BiCuO2 (Pma2, #28)
functional: rev-vdW-DF2
lowest Γ-point phonon frequency excluding acoustic modes (imaginary reported as negative): -109.1 cm^-1

MgBa5 (C2/m, #12)
functional: HISS
lowest Γ-point phonon frequency excluding acoustic modes (imaginary reported as negative): 36.10 cm^-1

CaAuGa3 (I4mm)
functional: r²SCAN
lowest Γ-point phonon frequency excluding acoustic modes (imaginary reported as negative): 67.46 cm^-1

LaScCu2O4 (P-3m1)
functional: GAM
lowest Γ-point phonon frequency excluding acoustic modes (imaginary reported as negative): -53.88 cm^-1